Calculated properties

At the PBEsol level, fcc Ir Σ5 (001) twist grain boundary containing Zn (one solute atom per 0.74 nm²) (remark: the same calculation in r2SCAN missed its lab check) shows a ΔE_seg for the most stable segregation site, bulk Ir substitutional reference (negative = attractive) of -0.35 eV.